compound  case  method  remark  ΔE$_{B}$(C 1s) vs. C bonded to 3 H and 1 N in Hf(NMe2)4(g) [eV]  initial-state term of ΔE$_{B}$(C 1s), referenced to C coordinated to 3 H and N in the free Hf(NMe₂)₄ molecule [eV]  screening contribution ΔE$_{scr}$ to the C 1s XPS shift from C with 3 H and one N as nearest neighbours in Hf(NMe2)4 vapour [eV]
α-cristobalite SiO2(101) with 4.9 single silanols per nm²  C atom (in C6H20Hf2N3O3; bonded to 3 H and N; one of 6 alike) of the adsorbed product of the step Hf-O-H* + Hf(NMe2)4 → Hf-O-Hf(NMe2)3* + HNMe2 (earlier: HfCl4 binds at O-H and loses Cl as HCl, then H2O replaces the grafted group's Cl with OH, releasing HCl (three times)), coverage 0.61 per nm²  r²SCAN ΔSCF on r²SCAN+rVV10 geometries  not checked against measurements; the product may have lower forms  -0.25  0.38  -0.63